- CaN$_6$ in Fddd: DFT (LDA) (remark: doubtful: it includes the strain energy of another functional's geometry) formation energy -0.45 eV per atom; vs lab value: formation enthalpy 3.5 kcal/mol (298 K)
- SiGeS2Se2 in P21: BEEF-vdW formation energy -0.46 eV per atom
- Sc3ZnAlIn in I4/mmm: PET-MAD-S 1.6 (machine-learned potential) formation energy -0.48 eV per atom
- Heusler Ru$_2$SnTi in Fm$\bar{3}$m: rSCAN formation energy -0.65 eV per atom
- PdPtS2 in I4122: DFT (PBEsol) formation energy -0.43 eV per atom
- Ga$_2$Hf$_6$Ni in P$\bar{6}$2m: WC (remark: doubtful: it includes the strain energy of another functional's geometry) formation energy -0.40 eV per atom
- AgSbSe$_2$ in Pnma: DFT (r2SCAN) formation energy -0.22 eV per atom; vs lab value: AgSbSe2 (Fm-3m): formation enthalpy -91 kJ/mol, or -0.236 eV/atom (298 K, EMF)
- Ga$_4$SSn$_2$Te in I$\bar{4}$: TM formation energy -0.13 eV per atom